Simulation summary

LAK run on TiSi3O8 (space group P3), at 1.5 GPa finished: hole mass (harmonic mean over directions) = 1.942 m_e
PBEsol+SOC run on ordered Sn0.5Ge0.5Se, 2D sheet, strained +1% along both in-plane axes finished: hole mass (harmonic mean over directions) = 0.170 m_e
LDA run on AlB3N4 (space group Amm2), at 2 GPa (remark: doubtful) finished: hole mass (harmonic mean over directions) = 1.319 m_e
LDA run on O2 Sn1 Zn1 (space group P4mm) finished: hole mass (harmonic mean over directions) = 0.809 m_e
LDA run on I3 Li1 Pb1 (space group Pm-3m) finished: hole mass (harmonic mean over directions) = 0.088 m_e, shear modulus (Hill average) = 6.67 GPa, Young's modulus (Hill average) = 18.02 GPa, elastic constant C11 = 51.37 GPa, elastic constant C12 = 4.58 GPa
PBE run on ordered AlAs0.5Sb0.5 (space group R3m) finished: hole mass (harmonic mean over directions) = 0.182 m_e
LDA run on ordered Cd0.75Zn0.25Se0.5Te0.5 (space group Cm), -3% strain along [001], no Poisson relaxation finished: hole mass (harmonic mean over directions) = 0.187 m_e, energy relative to the unstrained cell = 6.725 meV/atom, uniaxial stress, positive in tension = -2.529 GPa
r2SCAN run on In1 N3 Sc2 (space group P-3m1), biaxial ε∥ = +2%, (10-10) plane finished: hole mass (harmonic mean over directions) = 0.437 m_e, energy relative to the unstrained cell = 12.41 meV/atom, mean in-plane stress, positive in tension = 8.088 GPa